Computed values

Bi2CaO6 (space group P-31m, no. 162), under biaxial strain of +1% in the (0001) plane | HSE06 hybrid DFT | calculated band gap 2.62 eV
calcium fluosilicate (space group Fm-3m, no. 225) | GGA-PBEsol | calculated band gap 7.49 eV
GaLiSSe (space group I212121, no. 24), under biaxial strain of +0.75% in the (001) plane | GGA-PBEsol | calculated band gap 2.52 eV
AgMoPt (space group I4mm, no. 107) | rSCAN | calculated band gap 0.00 eV
Ca3NbO4 (space group P2/c, no. 13), with the lattice vectors of Ca3VO4 | PBEsol+DMFT | calculated band gap 0.00 eV
Au2CuTe4V (space group P-42m, no. 111) | r2SCAN+SOC | calculated band gap 0.43 eV
titanium tritelluride (space group P21/m, no. 11) | r2SCAN+D3(BJ) | calculated band gap 0.00 eV
thorium nitride iodide (space group P4/nmm, no. 129) | B3PW91 | calculated band gap 4.14 eV
Cu2Sn (space group P4/nmm, no. 129) | HSE06 hybrid DFT | calculated band gap 0.00 eV
AlInTiY (space group P4mm, no. 99) | DFT-LDA (remark: not the ground state) | calculated band gap 0.00 eV
AgAs4Ba2Li3Sr2 (space group Imm2, no. 44) | HSE06 hybrid DFT | calculated band gap 1.37 eV
ZrSi3CGe3 (space group R3m) | r2SCAN meta-GGA | calculated band gap 0.00 eV
CaTl2I4 (space group C2/m), -1.2% uniaxial strain along [010] | evGW0@PBEsol | calculated band gap 3.74 eV
Al2C2Sr (space group P-3m1, no. 164) | HSE06 hybrid DFT | calculated band gap 1.13 eV
GeSn (space group Cm, no. 8) | optPBE-vdW | calculated band gap 0.00 eV
Ba4LuO10Y3 (space group Cm, no. 8) | GGA-PBEsol | calculated band gap 2.71 eV
Bi2Sr2Zn (space group Cmc21, no. 36) | GW (G₀W₀@r2SCAN) | calculated band gap 0.43 eV
PtAu5 (space group Cmmm), -2.4% biaxial strain in the (100) plane | HSE06 hybrid DFT | calculated band gap 0.00 eV
hexagonal barium dibromide, ε = +3% along [1-100], all other strain components zero | HSE06 hybrid DFT | calculated band gap 4.94 eV
MgCdO2 (space group R3m) | SOGGA | calculated band gap 0.65 eV
InNaSe2 (space group P-3m1, no. 164), under biaxial strain of -2% in the (0001) plane | GGA-PBEsol | calculated band gap 1.07 eV
SrLu2O4 (space group Fd-3m) | r2SCAN+D4 | calculated band gap 3.76 eV
CGeSi6Sn4 (space group C2, no. 5), under biaxial strain of -1.2% in the (001) plane | OFR2 | calculated band gap 0.00 eV
Ag2HgO4 (space group I41/a, no. 88) | HISS | calculated band gap 2.44 eV
AlLa2NSr (space group P4/mmm, no. 123) | r2SCAN meta-GGA | calculated band gap 0.00 eV
AlCo4GeIn2 (space group Pmmm, no. 47), under biaxial strain of +4.5% in the (001) plane | PBEsol+DMFT | calculated band gap 0.00 eV
Cd2Hg2Se3Te (space group P3m1) | HSE06 hybrid DFT | calculated band gap 0.29 eV
Hf2Nb5S12Ta (space group P1, no. 1) | HSE06 hybrid DFT | calculated band gap 1.13 eV
Co2CuMnN (space group P4/mmm, no. 123) | PBEsol+DMFT | calculated band gap 0.00 eV
Au2GeHgS2Te2 (space group Fmm2, no. 42) | r2SCAN-L | calculated band gap 0.00 eV
As2MgSn2 (space group C2/m, no. 12) | HSE12s | calculated band gap 0.00 eV
I4InK2Na (space group P2/m, no. 10), -0.75% axial strain in the [010] direction | AM05 | calculated band gap 2.81 eV